Simulation summary

Within rev-vdW-DF2, MoO<sub>2</sub>Br<sub>2</sub> on N(CH<sub>3</sub>)<sub>2</sub>-covered, Si-terminated Mo<sub>3</sub>Si(110) (N(CH<sub>3</sub>)<sub>2</sub> coverage 3.7 nm⁻²) (cell cross-section 1.35 nm^2) (remark: the layer rearranges into a higher form than its reference, and a lower one may exist; the search may have missed a lower arrangement of the layer) is found to have a shortest interfacial Mo–Si bond, adsorbate Mo to surface Si of 2.44 Å, a shortest Mo(adsorbate)–Mo(surface) bond length of 2.68 Å, a shortest interfacial O–Si bond, adsorbate O to surface Si of 1.70 Å, a shortest interfacial O–Mo bond, adsorbate O to surface Mo of 2.15 Å, a longest intra-adsorbate Mo-Br bond length of 2.58 Å and a longest intra-adsorbate Mo-O bond length of 2.06 Å.